First-principles data

Zn₂SbBr (P3m1, no. 156) | PBE+D3(BJ) | electronic DOS in a window of about ±0.2 eV centered on the Fermi energy 0.159 states/eV per atom | average Fermi velocity 3.575 10⁵ m/s